First-principles data

When an In atom (bonded to 5 O at 2.04 to 2.26 Å) in amorphous InGaZnO4 of low density (5.24 g/cm³) (defect-free, quenched sample 5) is calculated with LAK on r2SCAN geometries (remark: such values missed their lab check, which had only other elements; a learned potential made the glass), the nuclear quadrupole interaction constant C_Q(¹¹⁵In) is 266 MHz.